[LDA] CsNa2F3 (Immm, orthorhombic), (010) slab, 11.4 Å thin film: computed smallest direct gap = 4.850 eV